DFT results

formula & space group & theory & calculated band gap indirectness (E_dir − Eg) from the optimally tuned hybrid [eV] \\
\hline
RbPO3 (rubidium metaphosphate) & No. 160 & an optimally tuned hybrid (PBE-based, with a spin-orbit correction) & 0.22 \\
BaO & P6222 & an optimally tuned hybrid (PBE-based, with a spin-orbit correction) & 0.43 \\